RbGdSe₄ (space group No. 125) was studied in r2SCAN+rVV10, where its atomic volume equals 28.1 Å³/atom. Within r²SCAN, RbNaNiAs₂ (space group No. 63) is found to have an atomic volume of 24.2 Å³/atom.